Computed values

| formula | space group | case | theory | energy relative to the unstrained structure [meV/atom] | stress along the uniaxial loading direction (positive for tension) [GPa] |
|---|---|---|---|---|---|
| Zn$_{3}$Ca$_{2}$Ba$_{2}$HgO$_{8}$ | P4/mmm | +1.6% uniaxial strain along [100] | PET-OMAD-S (machine-learned potential) | 0.978 | 1.470 |